First-principles data

formula; system; theory; remark; result
a-HfO₂ with OH coverage of 6.7 nm⁻²; "Cl atom (bonded to Sn; accepting an H bond from O; one of 3 alike) of intact adsorbed SnCl4, 0.84 nm⁻² coverage"; r2SCAN ΔSCF on r2SCAN+rVV10 geometries; "not checked against measurements; one small patch, and a learned potential made the glass"; "ΔBE(Cl 2p3/2) vs. Cl bonded to Sn in SnCl₄(g) -3.11 eV; initial-state contribution to the Cl 2p3/2 core-level shift relative to Cl bonded to Sn in gas-phase SnCl₄ -2.02 eV; final-state contribution to the Cl 2p3/2 core-level shift relative to Cl bonded to Sn in gas-phase SnCl₄ -1.09 eV"
AlN(0001) with 3/4 ML of F (1 ML = one per top-layer Al atom); "Cl atom (bonded to Si, and to Al of the surface; one of 2 alike) of intact adsorbed SiH2Cl2, 1.00 nm⁻² coverage"; HSE06 ΔSCF on r2SCAN+rVV10 geometries; "not checked against measurements; the slab has an unscreened polarization field; at best metastable, as a reacted form is lower; a bond of the surface opens"; ΔBE(Cl 2p3/2) vs. Cl bonded to Si in SiH₂Cl₂(g) 0.42 eV
amorphous Al2O3 with 7.2 F per nm²; "Cl atom (bonded to Ta, and to Al of the surface; Cl-Ta 2.62 Å, Cl-surface Al 2.19 Å) of intact adsorbed TaCl5, coverage 0.90 per nm²"; r2SCAN ΔSCF on r2SCAN+rVV10 geometries; "not checked against measurements; one small patch, and a learned potential made the glass; the surface is metastable, as it has a lower form; a bond of the surface opens"; "EB(Cl 2p3/2) minus mean EB of the 5 Cl bonded to Ta in gaseous TaCl₅ 0.09 eV; Cl 2p3/2 initial-state CLS relative to the Cl bonded to Ta in the free TaCl₅ molecule, mean of 5 such atoms 0.62 eV; ΔBE_final(Cl 2p3/2) vs. Cl bonded to Ta in gas-phase TaCl₅, averaged over 5 atoms of this kind -0.53 eV"